DFT results

[rev-vdW-DF2] AcHBr2 (P63/mmc): magnetic moment = 0.00 μB per atom
[r2SCAN] LaIrIn5 (P4/mmm): magnetic moment = 0.00 μB per atom
[r2SCAN] ScAl(BO3)2 (P312): magnetic moment = 0.00 μB per atom
[r2SCAN] Ti2Cu2In (I4/mmm): magnetic moment = 0.00 μB per atom
[r2SCAN] LiSrZr2F11 (Cm): magnetic moment = 0.00 μB per atom
[r2SCAN+U] MgNiF6 (R-3): magnetic moment = 0.00 μB per atom
[r2SCAN] brannerite-type zinc metavanadate (C2/m): magnetic moment = 0.00 μB per atom
[PBE] BeGeN2 (Pna2_1): magnetic moment = 0.00 μB per atom